r2SCAN meta-GGA gives Sn<sub>3</sub>SiGe<sub>4</sub> (space group Pm, #6) a mean bond length at the Sn site for 4-fold coordination of 2.700 angstrom and a mean bond length at the Si site for 4-fold coordination of 2.560 angstrom.
r2SCAN meta-GGA gives Ge<sub>4</sub>Sn (space group C2/m, #12) a mean bond length at the Sn site for 4-fold coordination of 2.629 angstrom.
r2SCAN meta-GGA gives SnGeSi<sub>6</sub> (space group Pm, #6) a mean bond length at the Sn site for 4-fold coordination of 2.551 angstrom and a mean bond length at the Ge site for 4-fold coordination of 2.452 angstrom.
r2SCAN meta-GGA gives Ba<sub>4</sub>Sn<sub>3</sub>GeO<sub>12</sub> (space group P1, #1) a mean bond length at the Sn site for 4-fold coordination of 2.012 angstrom.
HSE06 hybrid DFT predicts that SnS<sub>2</sub> (space group P2<sub>1</sub>, #4) has a mean bond length at the Sn site for 4-fold coordination of 2.408 angstrom.